Calculated properties

NbOClBr monolayer adopting the NbOI2 structure, bridging Cl and Br alternating, metals dimerized across Cl, in a form with no polar shift, on the polar form's lattice
functional: DFT-LDA
remark: not checked against measurements
energy relative to the polar phase: 0.47 meV per 8-atom cell

single NbOI2-type layer of NbOClI placed with Cl at the top and I at the bottom, in a form with the cell's two metals shifted opposite ways, on its own relaxed lattice
functional: DFT (PBEsol)
remark: not checked against measurements
energy relative to the polar phase: 0.16 meV per 8-atom cell

NbOI2-structured monolayer TiOCl2, lowest form kept from a search in a 1×2 cell, on the polar form's lattice, space group Pmm2
functional: r2SCAN+rVV10
remark: not checked against measurements; only roughly relaxed, and may have returned to the polar or another known form
energy relative to the polar phase: -1 meV per 8-atom cell
absolute electrostatic potential step across it: 0.00 V
thickness between the outermost atomic planes: 3.36 Å

NbOI2-structured monolayer TaOF2, in a form with no polar shift, on the polar form's lattice
functional: r2SCAN meta-GGA
remark: not checked against measurements; it has no polar well
energy relative to the polar phase: 0.0 meV per 8-atom cell

NbOI2-structured monolayer TaOCl2, in a form with no polar shift, on the polar form's lattice
functional: r2SCAN+rVV10
remark: not checked against measurements; it has no polar well
energy relative to the polar phase: 0.0 meV per 8-atom cell

TaOFCl monolayer adopting the NbOI2 structure, bridging Cl and F alternating, metals dimerized across Cl, in a form with the metals paired across the other halogen, from a polar start, on its own relaxed lattice
functional: r2SCAN meta-GGA
remark: not checked against measurements; it has no polar well
energy relative to the polar phase: 760.52 meV per 8-atom cell